At the PBEsol+D3(BJ) level, hexagonal Na3P in P63/mmc (+1% biaxial strain in the (0001) plane) shows a total energy per atom referenced to zero strain of 1.115 meV atom⁻¹ and a direction-averaged in-plane stress σip (positive for tension) of 0.822 GPa.

At the DFT (PBEsol) level, rhombohedral KNbO3 in R3m, rhombohedral (-2.25% biaxial strain in the (0001) plane) shows a total energy per atom referenced to zero strain of 13.09 meV atom⁻¹ and a direction-averaged in-plane stress σip (positive for tension) of -7.221 GPa.

According to GFN1-xTB (tight binding), B2NP in Amm2 (-3% uniaxial strain along [100]) has a total energy per atom referenced to zero strain of 13.51 meV atom⁻¹ and a σ_uniaxial (tensile > 0) of -13.90 GPa.

According to PET-MAD-S 1.6+D3(BJ) (machine-learned potential), ordered In0.5Ga0.5N in P3m1, trigonal (-3% biaxial strain in the (0001) plane) has a total energy per atom referenced to zero strain of 25.55 meV atom⁻¹ and a direction-averaged in-plane stress σip (positive for tension) of -10.75 GPa.

According to DFT (PBEsol), CaMg2N2 in P-3m1 (-2.4% biaxial strain in the (0001) plane, other dimensions held) has a total energy per atom referenced to zero strain of 14.51 meV atom⁻¹ and a direction-averaged in-plane stress σip (positive for tension) of -7.788 GPa.

At the PET-OMat-S (machine-learned potential) level, zinc-blende AlP (+0.8% uniaxial strain along [001]) shows a total energy per atom referenced to zero strain of 0.402 meV atom⁻¹ and a σ_uniaxial (tensile > 0) of 0.741 GPa.

According to DFT (PBEsol), rock-salt SrS in Fm-3m (+4.5% biaxial strain in the (111) plane, other dimensions held) has a total energy per atom referenced to zero strain of 37.51 meV atom⁻¹ and a direction-averaged in-plane stress σip (positive for tension) of 4.620 GPa.

According to DFT (r2SCAN), CaC2-I in I4/mmm (-1.5% uniaxial strain along [110]) has a total energy per atom referenced to zero strain of 1.384 meV atom⁻¹ and a σ_uniaxial (tensile > 0) of -1.770 GPa.

At the PET-OMAD-S (machine-learned potential) level, CdTe (+1.5% biaxial strain in the (001) plane) shows a total energy per atom referenced to zero strain of 1.800 meV atom⁻¹ and a direction-averaged in-plane stress σip (positive for tension) of 0.581 GPa.

According to PET-OMAD-S (machine-learned potential), zinc-blende BP in F-43m (-0.5% uniaxial strain along [111]) has a total energy per atom referenced to zero strain of 0.345 meV atom⁻¹ and a σ_uniaxial (tensile > 0) of -1.855 GPa.

According to PET-MAD-S 1.6 (machine-learned potential), InN (+3% biaxial strain in the (0001) plane, other dimensions held) has a total energy per atom referenced to zero strain of 26.86 meV atom⁻¹ and a direction-averaged in-plane stress σip (positive for tension) of 8.607 GPa.

At the PET-OMat-S (machine-learned potential) level, α-Sn in Fd-3m (+2% uniaxial strain along [111]) shows a total energy per atom referenced to zero strain of 2.519 meV atom⁻¹ and a σ_uniaxial (tensile > 0) of 1.137 GPa.

At the rSCAN level, Mg2Si in Fm-3m, cubic (+2.4% uniaxial strain along [111], other dimensions held) shows a total energy per atom referenced to zero strain of 4.523 meV atom⁻¹ and a σ_uniaxial (tensile > 0) of 2.786 GPa.

At the PET-MAD-S 1.6+D3(BJ) (machine-learned potential) level, GaAs (+4.5% biaxial strain in the (001) plane) shows a total energy per atom referenced to zero strain of 27.68 meV atom⁻¹ and a direction-averaged in-plane stress σip (positive for tension) of 4.306 GPa.

According to PET-OMat-S (machine-learned potential), WC-type MoP (+4.5% biaxial strain in the (10-10) plane) has a total energy per atom referenced to zero strain of 77.85 meV atom⁻¹ and a direction-averaged in-plane stress σip (positive for tension) of 17.64 GPa.

At the rev-vdW-DF2 level, B2AsSb in P-4m2, tetragonal (+2% biaxial strain in the (100) plane) shows a total energy per atom referenced to zero strain of 10.99 meV atom⁻¹ and a direction-averaged in-plane stress σip (positive for tension) of 5.349 GPa.

At the EAM (force field) level, TaNi2 in I4/mmm, tetragonal (+2% uniaxial strain along [110], other dimensions held) (remark: doubtful: it relaxed to a cell whose proportions differ from the given one's by over 8%) shows a total energy per atom referenced to zero strain of 4.067 meV atom⁻¹ and a σ_uniaxial (tensile > 0) of 5.074 GPa.

At the DFT (PBEsol) level, TiSiC2 in R3m, rhombohedral (+2% uniaxial strain along [1-100], other dimensions held) shows a total energy per atom referenced to zero strain of 4.742 meV atom⁻¹ and a σ_uniaxial (tensile > 0) of 6.732 GPa.

According to DFT (LDA), BeZnSeTe in P3m1 (-1.5% biaxial strain in the (0001) plane) has a total energy per atom referenced to zero strain of 5.031 meV atom⁻¹ and a direction-averaged in-plane stress σip (positive for tension) of -2.361 GPa.

At the PET-MAD-S 1.6 (machine-learned potential) level, ordered Sc0.5Al0.5N in R3m, rhombohedral (+1.6% uniaxial strain along [1-100]) shows a total energy per atom referenced to zero strain of 2.110 meV atom⁻¹ and a σ_uniaxial (tensile > 0) of 3.385 GPa.

At the DFT (r2SCAN) level, ordered In0.5Al0.5N in P3m1, trigonal (-0.8% biaxial strain in the (0001) plane) shows a total energy per atom referenced to zero strain of 1.798 meV atom⁻¹ and a direction-averaged in-plane stress σip (positive for tension) of -2.748 GPa.

According to MEAM (force field), AlN (+3% uniaxial strain along [11-20], other dimensions held) has a total energy per atom referenced to zero strain of 8.452 meV atom⁻¹ and a σ_uniaxial (tensile > 0) of 8.093 GPa.

According to PBEsol+D3(BJ), ordered Mg0.75Zn0.25O in Pm-3m, cubic (-1% biaxial strain in the (001) plane) has a total energy per atom referenced to zero strain of 2.234 meV atom⁻¹ and a direction-averaged in-plane stress σip (positive for tension) of -3.829 GPa.

At the DFT (r2SCAN) level, ordered Sn0.25Si0.75 in P-4m2, tetragonal (-2.4% uniaxial strain along [100]) shows a total energy per atom referenced to zero strain of 5.977 meV atom⁻¹ and a σ_uniaxial (tensile > 0) of -3.467 GPa.

According to optB88-vdW, ordered Ge0.5Si0.5C in R3m, rhombohedral (+1% biaxial strain in the (0001) plane) has a total energy per atom referenced to zero strain of 3.344 meV atom⁻¹ and a direction-averaged in-plane stress σip (positive for tension) of 4.428 GPa.

At the GFN1-xTB (tight binding) level, clausthalite (PbSe) (+1.5% uniaxial strain along [001]) shows a total energy per atom referenced to zero strain of 5.015 meV atom⁻¹ and a σ_uniaxial (tensile > 0) of 4.012 GPa.

According to non-SCC DFTB (tight binding), α-quartz SiO2 in P3121, trigonal (-1.2% biaxial strain in the (0001) plane) has a total energy per atom referenced to zero strain of 0.886 meV atom⁻¹ and a direction-averaged in-plane stress σip (positive for tension) of -0.965 GPa.

At the DFT (r2SCAN) level, cubic Li3Sb (-1.5% uniaxial strain along [111]) shows a total energy per atom referenced to zero strain of 1.616 meV atom⁻¹ and a σ_uniaxial (tensile > 0) of -1.750 GPa.

According to WC, layered LiCoO2 (-3% biaxial strain in the (10-10) plane, other dimensions held) has a total energy per atom referenced to zero strain of 17.45 meV atom⁻¹ and a direction-averaged in-plane stress σip (positive for tension) of -12.64 GPa.

According to PET-OMAD-S (machine-learned potential), CaF2-type PtAl2 (+4.5% biaxial strain in the (110) plane, other dimensions held) has a total energy per atom referenced to zero strain of 54.12 meV atom⁻¹ and a direction-averaged in-plane stress σip (positive for tension) of 10.02 GPa.

At the modified Tersoff (force field) level, hexagonal diamond Si in P63/mmc, hexagonal (+0.5% uniaxial strain along [11-20]) shows a total energy per atom referenced to zero strain of 0.281 meV atom⁻¹ and a σ_uniaxial (tensile > 0) of 0.895 GPa.

At the Stillinger-Weber (force field) level, zinc-blende ZnS (+2% biaxial strain in the (001) plane, other dimensions held) shows a total energy per atom referenced to zero strain of 7.483 meV atom⁻¹ and a direction-averaged in-plane stress σip (positive for tension) of 2.906 GPa.